Within r²SCAN, wurtzite AlP (P6₃mc) is found to have a static dielectric constant of 9.6. In experiments on AlP (F-43m), the static permittivity is 9.8 (300 K).
Within PET-MAD-S 1.6 (machine-learned potential), TaN (P6̄2m) is found to have a Hill-averaged shear modulus GH of 175.2 GPa, a Young's modulus E in the Hill approximation of 434.1 GPa, a second-order elastic constant C11 of 492.6 GPa, a second-order elastic constant C12 of 211.0 GPa, a second-order elastic constant C13 of 116.0 GPa and a second-order elastic constant C33 of 623.6 GPa. When it is measured, the Young's modulus is 575.65 GPa (ε, 293 K).
Y₃Pd₄ (R3̄) was studied in LDA, where its atomic volume equals 19.3 A^3/atom.
Ti₂NbCN₂ (P3̄m1) was studied in MACE-MPA-0 (machine-learned potential) (remark: without LO-TO splitting), where its highest optical phonon frequency at Γ equals 632 cm^-1.
Within GGA-PBEsol, ScGaN₂ (R3̄m) (+1.5% uniaxial strain along [0001], other dimensions held) is found to have a hole eff. mass (directional harmonic avg.) of 0.578 mₑ.
Cu₂NF (P4̄m2) was studied in SevenNet-l3i5 (machine-learned potential) (remark: without LO-TO splitting), where its highest optical phonon frequency at Γ equals 539 cm^-1.
Within PET-MAD-S 1.6+D3(BJ) (machine-learned potential), GeSSe (P3m1) (remark: without LO-TO splitting) is found to have a highest optical phonon frequency at Γ of 364 cm^-1.
SnSiO₄ (F4̄3m) was studied in B3LYP, where its calculated E_gap equals 5.03 eV.